Calculated properties

Q: What does binary-encounter-Bethe (BEB) theory on G0W0 levels//ωB97X-D3(BJ) give for gaseous C7F8 (name: octafluorotoluene) (remark: not checked against measurements)?
A: The total electron ionization cross section at 100 eV is 19.8 Å², the total electron ionization cross section at 200 eV is 17.9 Å², the total electron ionization cross section at 500 eV is 11.7 Å² and the total electron ionization cross section at 1000 eV is 7.42 Å².

Q: What does r2SCAN+rVV10 give for monolayer H-WTe$_2$ on a monolayer of polar Ga$_2$S$_3$ isostructural with α-In$_2$Se$_3$ (1×1 on 1×1 cells, the polar layer strained to fit, the polar layer's dipole away from H-WTe2, which lies on its sixfold side) (remark: not checked against measurements)?
A: The interlayer binding energy E$_b$ is 20.25 meV/Å^2, the interlayer distance between facing atomic planes is 3.310 Å, the voltage of the top-side vacuum with respect to the bottom-side vacuum is -1.460 V and the electron transfer from the polar layer to H-WTe2 is -5.86 ×10¹² cm⁻².

Q: What does RPBE on r2SCAN geometries give for vacancy-mediated migration of Sb in tetragonal Ti$_2$CN (I4$_1$/amd, tetragonal) (ordered-alloy cell, substitutional defect at Ti as a complex with a Ti monovacancy) (remark: the same calculation in r2SCAN missed its lab check)?
A: The activation energy of diffusion at a fixed vacancy concentration is 3.70 eV.

Q: What does r2SCAN+rVV10 give for SiHMe3 adsorbed on Ge(100)-(2×1), with one OH and one H on each dimer, and every OH on the same side of the row (coverage 0.78 per nm², reacted: split into SiC3H10O (with OH from the surface, unbound) and H (on Ge), 1 Si-H bond opened) (remark: not checked against measurements; other products may be lower)?
A: The reactive adsorption energy relative to the gas-phase molecule (negative = exothermic) is -1.42 eV.

Q: What does r2SCAN give for Ca on Hf's site next to S on O's site in monoclinic HfO2 (P21/c) (charge +2, at a 3-fold site of O, C1 symmetry, atom: the defect's S, with 2 O, 4 Hf and 1 Ca as neighbours)?
A: The on-site force constant along the stiffest axis (all other atoms fixed) is 34.7 eV/Å², the on-site IFC (intermediate axis, other atoms fixed) is 26.8 eV/Å² and the minimum principal value of the onsite force-constant tensor Φ$_{ii}$ (all other atoms clamped) is 18.8 eV/Å².

Q: What does RPBE ΔSCF on r2SCAN+rVV10 geometries give for an O atom (in OH; bonded to H, and to 2 Pt of the surface; donating an H bond to O) of reacted H2O2 (split into 2 × OH (on Pt)) on adsorbate-free Pt(111) (at a coverage of 0.94/nm²) (remark: other products may be lower)?
A: The O 1s binding energy (referenced to the Fermi level, calibrated to one measured line) is 529.94 eV.

Q: What does HSE06 on r2SCAN geometries give for an H atom (neighbours Ga at 1.54 Å (which has 3 O), Zn at 2.20 Å (4 O); nearest O at 2.65 and 2.67 Å) at an O vacancy holding two H (charge 0; as two H on metals; the missing O was bonded to 2 Ga and 1 Zn; nearest metals Ga at 1.7 Å, Zn at 2.6 Å, Ga at 2.6 Å, Ga at 3.1 Å and Ga at 3.1 Å) in non-crystalline In–Ga–Zn oxide with [In]:[Ga]:[Zn] = 1:2:1 (remark: such values missed their lab check, which had only other elements; a learned potential made the glass; includes a lasting rearrangement of the glass)?
A: The C_Q (e²qQ/h) of ²H is 0.087 MHz and the electric field gradient asymmetry parameter is 0.06.

Q: What does transition-state theory on r2SCAN+rVV10 with PBEsol's prefactor give for a single Cu adatom on two layers of pseudomorphic Co on Rh(111) (remark: not checked against measurements; the search for paths was incomplete; a lower site may have been missed; the adatom is metastable, as it's lower once it enters or rearranges the surface; the added element's arrangement is assumed)?
A: The hopping rate per path in the easiest direction at 25 °C is 2.3e+10 s⁻¹ and the hopping rate per path in the easiest direction at 100 °C is 5.8e+10 s⁻¹.

Q: What does r2SCAN on HSE06 geometries give for Ir at the Ga position in β-gallium oxide (charge +1, spin 1/2, on the Ga site with 6 O at a mean 2.00 Å, about Cs symmetry, nucleus: Ga with 4 O at 1.82 to 1.91 Å, 3.36 Å from the atom with the most spin)?
A: The nuclear quadrupole coupling constant (NQCC) of gallium-69 is 21.3 MHz and the atomic spin population (Voronoi partitioning) is 0.005 electrons.

Q: What does rev-vdW-DF2 give for the band of the O-H stretch of hydrogen-bonded OH bonded to Si (the lower in wavenumber of 2 such; one mode per cell) at the reacting site after the step O-H* + HfCl4 → O-HfCl3* + HCl on α-quartz SiO2(10-10) with 7.6 vicinal silanols per nm² (1.3 nm² cell) (remark: not checked against measurements; the product may have lower forms)?
A: The out-of-plane IR intensity per cell is 210 km/mol.

Q: What does PBEsol give for polar orthorhombic (Pca21) HfO2 with Ca on 6.25% of the cation sites and Ta on 12.5% of the cation sites (stress-free, one quasi-random Hf26Ta4Ca2O64 cell) (remark: not checked against measurements)?
A: The mean electronic dielectric constant is 5.21.

Q: What does PBEsol give for Al-on-Mo substitution at the tetragonal-MoSi$_2$(110)/Ti(0001) coincidence interface (areal solute density 1/0.71 nm⁻², commensurate 4:9 surface cells, θ = 0.1°, ε(Ti) = 2.8%, 2.5%) (remark: not checked against measurements; an idealized interface, with no sites tried inside the Ti)?
A: The energy change on moving the solute from a substitutional site in bulk MoSi$_2$ to the most stable segregation site is -2.40 eV.

Task: estimate the r2SCAN result for a Zn atom (bonded to 4 O; 3.05 Å from the defect) at interstitial H (charge -1; as H on metal; nearest metals Zn at 1.7 Å, Zn at 1.9 Å, In at 2.3 Å, Ga at 2.4 Å and Zn at 3.1 Å) in amorphous In-Ga-Zn oxide (In:Ga:Zn = 5:1:3) (remark: such values missed their lab check; a learned potential made the glass; usually not the lowest form at this charge).
Answer: nuclear quadrupole coupling constant C_Q of ⁶⁷Zn -20.6 MHz and electric field gradient asymmetry parameter 0.47

Task: estimate the PBEsol ΔSCF on r2SCAN+rVV10 geometries result for an Al atom (in CH2Al; bonded to C, and to 3 O of the surface) of the adsorbed product of the step O-AlMe2* → O-Al(CH2)* + CH4 (earlier: AlMe3 monomer binds at O-H and loses Me as CH4) on hydroxylated α-Al2O3(0001), with 15.3 bridging OH per nm² (coverage 0.73 per nm²) (remark: its lab check passed, but had no case like this; the product may have lower forms).
Answer: Al 2p3/2 core-level shift with respect to the substrate line -0.69 eV

Q: What does RPBE//rev-vdW-DF2 give for the reaction Al(CH3)3F* → Al(CH3)2F* + CH3* on Mo(321) (remark: a bond is so stretched that an adsorbate may be little more than its pieces)?
A: The forward activation barrier from the adsorbed reactant is 0.03 eV.

Task: estimate the DD-r2SCAN result for Cr at the La position in hexagonal lanthanum oxide (P$\bar{3}$m1, trigonal) (total magnetic moment 1 μB for q = +2 and 2 μB for q = +1) (remark: such values missed their lab check).
Answer: emission linewidth at 0 K for electron capture by the +2 charge state 0.54 eV

Task: estimate the r2SCAN+rVV10 result for an isolated TiO$_2$(101) slab of 6 cation layers cleaved from bulk anatase (I41/amd) (dopants in the surface cation layer: 1 Zr for Ti in a bare 2×1 cell of 39 Å²) (remark: not checked against measurements; the k-mesh can miss a band edge).
Answer: depth of the valence band maximum below the vacuum level of the face near the dopants 7.84 eV, ionisation energy of the far face 7.69 eV, dopant-side electron affinity 5.21 eV, electron affinity of the far surface 5.07 eV and computed E$_g$ (counting any surface states) 2.62 eV

Task: estimate the r2SCAN on HSE06 geometries result for Ca at the Y position adjacent to F at the O position in cubic yttrium oxide (charge -1, spin 1/2, on the Y site with 6 O at a mean 2.28 Å, about C1 symmetry, nucleus: F with 1 Ca at 2.30 Å and 3 Y at 2.34 to 2.42 Å, part of the defect, 2.34 Å from the atom with the most spin) (remark: in a test radical the isotropic part was over 25% off the all-electron value).
Answer: Fermi contact hyperfine constant for ¹⁹F 208 MHz and ¹⁹F dipolar hyperfine coupling T (A∥ = A$_{iso}$ + 2T) 33.0 MHz

Task: estimate the HSE06 result for interstitial H near the interface of pseudomorphic Si on Si0.75Ge0.25(001) (4.1 Å into the Si$_{0.75}$Ge$_{0.25}$ from interface 1, 2 Si neighbours at charge +1, 1 Si at charge -1) (remark: one site in one model; a metastable level; this method missed its lab check; includes rebonding).
Answer: vertical transition level relative to the valence band maximum of Si$_{0.75}$Ge$_{0.25}$, q = -1 → 0 0.10 eV, reorganization energy in the final charge state, q = -1 → 0 0.24 eV and mass-weighted distortion ΔQ (0/-1) 6.3 amu^½ Å

Q: What does B3LYP-D4/C-PCM give for the fourth intermediate in the aqueous cleavage of the Si-N bond of Si(OSiH3)(NH2)2-NHSiH3 (a cluster model of silicon oxynitride) by HF with H3PO4 (3 further explicit waters, etchant at 1 mol/L, its parts already together, associative path; at this point: adduct)?
A: The Si-N bond distance (bond to the leaving group) is 1.956 Å, the Si–F bond distance (new bond) is 1.702 Å and the entering group–reaction centre–leaving group bond angle is 91 degrees.

Q: What does optB88-vdW//rev-vdW-DF2 give for atomic H adsorbed on Al/Rh-terminated RhAl(110) precovered with 5.9 Al(CH3) per nm² (1.01 nm² cell) (remark: the same calculation in rev-vdW-DF2 missed its lab check on clean surfaces)?
A: The E$_{form}$ (ref. H$_2$(g)) is 0.08 eV and the ΔE$_{ads}$ relative to the clean surface (positive = weaker adsorption) is 0.51 eV.

Task: estimate the HSE06 result for Sn at the Hf position in tetragonal hafnium silicate (I4$_1$/amd, tetragonal) (charge -1, spin 1/2, about D2d symmetry, nucleus: O with 1 Si at 1.61 Å, 1 Hf at 2.17 Å and 1 Sn at 2.20 Å, 2.2 Å from the atom with the most spin, mean of 4 alike) (remark: this charge is never the stable one).
Answer: isotropic ¹⁷O hyperfine constant A$_{iso}$ -105 MHz, uniaxial hyperfine constant b of the oxygen-17 nucleus (A∥ = a + 2b) -9.88 MHz, nuclear quadrupole coupling constant of ¹⁷O 3.24 MHz, asymmetry parameter η 0.83, atomic spin population (Voronoi partitioning) 0.070 electrons and PAW-sphere s spin population of the atom 0.012 electrons

Task: estimate the r2SCAN result for O-vacancy defect near the interface between HfO$_2$ and Ge(001) (2.3 Å from the lower Ge(001) interface (interface 2) into the amorphous HfO$_2$, bonded to 3 Hf atoms) (remark: one site in one model; shallow levels aren't counted; a lower structure may be missing).
Answer: charge state stable for all Fermi levels in the Ge band gap 2 e

Task: estimate the PBEsol on HSE06 geometries result for C at the B position adjacent to a N vacancy in hexagonal boron nitride (expt. lattice, defect charge +1, total spin 1/2, symmetry ≈ C2v).
Answer: total spin population on the B atoms 0.38 electrons, total spin population on the C atoms 0.54 electrons and total spin population on the N atoms 0.09 electrons

Task: estimate the PBEsol ΔSCF on r2SCAN geometries result for F at the O position adjacent to Y at the Zr position in HZO (Pc, monoclinic) (polar orthorhombic phase, Hf and Zr in alternate (001) planes, charge -2, on the O site with 2 Zr at 2.04 to 2.16 Å and 1 Hf at 2.13 Å, atom: Y with 1 F at 2.19 Å and 6 O at 2.21 to 2.41 Å, part of the defect) (remark: such values missed their lab check, which had only other elements).
Answer: Y 3d core-level shift with respect to Y_Hf in the -1 charge state -0.25 eV

Q: What does LAK ΔSCF on r2SCAN geometries give for an O atom (neighbours Ga at 1.94 Å (which has 4 O), Ga at 1.95 Å (4 O), Ga at 2.17 Å (5 O), In at 2.25 Å (5 O)) in amorphous indium gallium oxide with an atomic In:Ga ratio of 1:1 (defect-free, melt-quenched sample 8) (remark: not checked against measurements; a learned potential made the glass)?
A: The O 1s core-level binding energy shift relative to the O average in the defect-free film is 0.83 eV.

Task: estimate the LAK on r2SCAN geometries result for a Zn atom (bonded to 4 O; 2.88 Å from the defect) at an O vacancy (charge +2; the missing O was bonded to 3 Ga; nearest metals Ga at 2.3 Å, Ga at 2.4 Å, Ga at 2.7 Å, Zn at 2.9 Å and Ga at 3.1 Å) in amorphous gallium zinc oxide with an atomic Ga:Zn ratio of 2:1 (remark: such values missed their lab check; a learned potential made the glass; includes a lasting rearrangement of the glass).
Answer: nuclear quadrupole coupling constant C_Q of ⁶⁷Zn 16.0 MHz

Task: estimate the r2SCAN with semicore states result for an In atom (bonded to 6 O at 2.10 to 2.56 Å) in non-crystalline In–Ga–Zn oxide with [In]:[Ga]:[Zn] = 2:1:2 (defect-free, melt-quenched sample 6) (remark: such values missed their lab check, which had only other elements; a learned potential made the glass).
Answer: C_Q (e²qQ/h) of ¹¹⁵In 241 MHz

Q: What does rev-vdW-DF2 give for the dissociation of AlI$_3$* into AlI$_2$* and I* on the Al-terminated θ-CuAl$_2$(001) surface precovered with 8.2 Cl atoms/nm² (surface cell area 1.46 nm²) (remark: this method missed its lab check on clean surfaces' barriers; the surface itself rearranges; the layer rearranges into a higher form than its reference, and a lower one may exist; it binds differently on the clean surface; the clean surface's value is doubtful)?
A: The TS energy shift, covered minus clean surface, gas-referenced is 1.97 eV.

Task: estimate the HSE06 ΔSCF result for an O atom (bonded to 3 Al at 1.77 to 1.83 Å; 3.6 Å from the defect's centre; 1.0 Å into the amorphous Al2O3 from the interface) at interstitial H (charge -1; 1.1 Å into the amorphous Al2O3 from the interface) in a stack of a-Al$_2$O$_3$/β-Ga$_2$O$_3$($\bar{2}$01) (remark: atoms' shifts narrowly missed their lab check; one small model of the interface; the glass has partly ordered; includes this model's interface dipole).
Answer: O 1s CLS vs. the mean O 1s line in pristine β-Ga$_2$O$_3$ -0.61 eV

Task: estimate the LAK on r2SCAN geometries result for an O atom (bonded to 1 In, 2 Ga and 1 Zn; to 2 Ga and 1 Zn without the defect; 3.09 Å from the defect) at interstitial H (charge +1; as a hydroxyl; nearest metals Ga at 2.4 Å, Ga at 2.6 Å, Ga at 2.8 Å, In at 3.1 Å and Zn at 3.1 Å) in non-crystalline In–Ga–Zn oxide with [In]:[Ga]:[Zn] = 2:1:1 (remark: such values missed their lab check; a learned potential made the glass).
Answer: oxygen-17 quadrupolar coupling C_Q -3.58 MHz

Task: estimate the LAK on r2SCAN geometries result for an O atom (bonded to 2 Ga and 2 Zn; 3.28 Å from the defect) at interstitial H (charge -1; as H on metal; nearest metals Zn at 1.7 Å, In at 1.8 Å, In at 2.6 Å, In at 3.3 Å and Ga at 3.7 Å) in amorphous In-Ga-Zn oxide (In:Ga:Zn = 3:2:1) (remark: such values missed their lab check; a learned potential made the glass; usually not the lowest form at this charge).
Answer: oxygen-17 quadrupolar coupling C_Q 3.62 MHz